Computed values

crystal, symmetry, case, method, result
In4N2PAs, R3m, -, r²SCAN, atomic volume 20.9 A^3/atom
AgK2F5, P4/mmm, -, LDA, single-crystal elastic constant C33 97.57 GPa; single-crystal elastic constant C44 3.83 GPa; ω_max(Γ) of the simulation cell 592.3 cm-1; Voigt-Reuss-Hill Poisson ratio ν_VRH 0.373; longitudinal acoustic velocity (polycrystalline average) 3.511 km/s; polycrystalline shear wave velocity 1.579 km/s
ZrTiO2, P321, -, GGA-PBEsol, ΔEf -2.71 eV/atom
InCuSr2O3Se, P4/nmm, in the unit cell of Sr2CuInO3S, HSE06, mean nearest-neighbour distance 2.268 Å; avg. NN distance at the Se site (4 neighbors) 2.503 Å